Simulation summary

We ran r2SCAN+rVV10 on the etch step (*Ge)(*GeH)2Ge(NH2) + HCl(g) → (*Ge)(*GeH)GeCl(NH2) + *GeH2 (HCl breaking the Ge-Ge chain bond) on Ge(110) with a single hydrogen atom chemisorbed on each first-layer germanium atom (cell area 1.36 nm²) and found that its Ge-Cl distance at the transition state (a bond that the reaction forms) is 3.01 Å, its Ge-H distance at the transition state (a bond that the reaction forms) is 1.64 Å, its Cl-H distance at the transition state (a bond that the reaction breaks) is 2.17 Å and its Ge-Ge distance at the transition state (a bond that the reaction breaks) is 3.08 Å.